Computed values

FrKNaAuTe2 (space group P3m1, trigonal); r2SCAN; formation energy per atom -0.91 eV atom⁻¹
Co4Rh5Zn (space group P4/mmm, tetragonal), +2% uniaxial strain along [100], other dimensions held; PET-OMat-S (machine-learned potential); strain energy per atom 4.112 meV atom⁻¹; applied uniaxial stress (σ > 0 for tension) 5.032 GPa
C4H5N3O5 (space group P-1, triclinic), at 3 GPa; r2SCAN; calculated band-gap energy 2.61 eV
rutile VO2 (space group P4_2/mnm, tetragonal); mBEEF; net spin moment 0.33 μ_B/atom